DFT results

With r²SCAN, we obtain for the (10-11) surface of YSc3(BO3)4 (R32) (ending in 2 O over Sc, from the bulk band edges) an electron affinity of 2.15 eV.
With r2SCAN+rVV10, we obtain for IrVTe4 (Cm) a volume of 25.2 Å³ per atom.
Calculations on O vacancy in Ba3Lu4O9 (R3) (site 9b at 0.0 0.54 0.58) with HSE06 (remark: further charges may be stable) yield a transition level above valence band (+2/+1) of 3.17 eV, a transition level below conduction band (+2/+1) of 1.93 eV, a transition level above valence band (+1/0) of 3.92 eV and a transition level below conduction band (+1/0) of 1.18 eV.
Calculations on an O substitutional on Te in zinc telluride with r2SCAN+rVV10 with HSE06 band edges yield a zero phonon line (hole capture at charge -1) of 1.62 eV, a relaxation energy (hole capture at charge -1) of 0.11 eV, an emission peak if radiative (hole capture at charge -1) of 1.50 eV and an emission width at 300 K (hole capture at charge -1) of 0.18 eV.
With r²SCAN, we obtain for the (10-2) surface of K2AgF4 (P21/c) (ending in K over F and F) an outer atoms move out from slab middle (K) of -0.05 Å.
Calculations on the (0001) face of zirconium gallium nitride (Zr10Ga6N) (P-31m, No. 162) (terminated by a half-occupied layer of Zr over 3 Ga) with r²SCAN yield a surface energy of 1.70 J/m².
With r²SCAN, we obtain for the (1 0 0) face of vanadium dioxide(R) (terminated by O over V) an outer atoms move out from slab middle (O) of 0.06 Å.
Calculations on a Fe substitutional on Ca in antiperovskite BiCa3N (Pm-3m, No. 221) with r2SCAN with HSE06 band edges (remark: further charges may be stable) yield a unpaired electrons (charge 0) of 4.